Al_In-H complex near the a-HfO2/a-In2O3 interface, 0.3 Å into the amorphous In2O3 from interface 1
functional: DFT-HSE06
remark: one site in one model; not checked against measurements
binding energy of H relative to interstitial H at 4.9 Å into the amorphous In2O3, positive for bound, EF at the a-In2O3 VBM: -0.43 eV
E_bind (> 0 if bound) relative to interstitial H 4.9 Å into amorphous In2O3, EF at mid-gap (a-In2O3): -0.43 eV
binding energy of H relative to interstitial H at 4.9 Å into the amorphous In2O3, positive for bound, EF at the a-In2O3 CBM: -0.43 eV